Within DFT-r2SCAN, hexagonal Sc2Mg3Si3(10-13) (space group P63/mcm) is found to have a surface energy of 1.06 J/m². cubic NbNi6Si(110) (space group Pm-3m) (without spin polarization) was studied in DFT-r2SCAN, where its surface energy equals 2.51 J/m². trigonal CaMgZnAs2(0001) (space group P3m1) was studied in DFT-r2SCAN, where its surface energy equals 0.65 J/m². The (10-12) surface of TaGa3 (space group P6/mmm) was studied in DFT-r2SCAN, where its surface energy equals 1.05 J/m². Within r2SCAN+rVV10, the (021) surface of SrY2Al2Ge2Te3 (space group Cm) is found to have a surface energy of 0.76 J/m². Within DFT-r2SCAN, monoclinic Ti5C4O2(001) (space group C2/m) is found to have a surface energy of 0.83 J/m². A (100) slab of orthorhombic barium indate (Ba2In2O5) (space group Pbam) was studied in DFT-r2SCAN, where its surface energy equals 0.96 J/m². Within r2SCAN+rVV10, rhombohedral ordered Hg0.5Cd0.5Te(10-14) (space group R3m) is found to have a surface energy of 0.34 J/m².